{"formula": "TlZr2C MAX phase", "xc": "LDA", "density of states N(E) averaged over approximately E_F ± 0.2 eV [states/eV per atom]": 0.291}
{"formula": "Ti5Nb", "sg": "Pmmm", "xc": "PBE", "density of states N(E) averaged over approximately E_F ± 0.2 eV [states/eV per atom]": 1.743}
{"formula": "Fe4Ni", "sg": "R-3m", "xc": "BLYP", "density of states N(E) averaged over approximately E_F ± 0.2 eV [states/eV per atom]": 0.991, "spin polarization ratio near the Fermi energy [%]": -66.86, "largest atomic spin magnetic moment [Bohr magnetons]": 2.608}
{"formula": "PbSn2Si", "sg": "Pmm2", "case": "(001) biaxial strain, ε = +0.75%", "xc": "LDA (VWN)", "remark": "doubtful", "density of states N(E) averaged over approximately E_F ± 0.2 eV [states/eV per atom]": 0.151}